bare AlN(11$\bar{2}$0), neutral Be atom on Al's site, calculated in a cell of 1.07 square nanometers; HSE06-D3(BJ)//r2SCAN+rVV10 (remark: r2SCAN+rVV10 missed its lab check; includes a rearrangement of the surface); E$_{seg}$ (layer 5 → top layer), negative if favourable -1.53 eV; segregation energy from the fifth atomic layer to the second atomic layer (negative if favourable) -0.47 eV; segregation energy from the fifth atomic layer to the fourth atomic layer (negative if favourable) -0.11 eV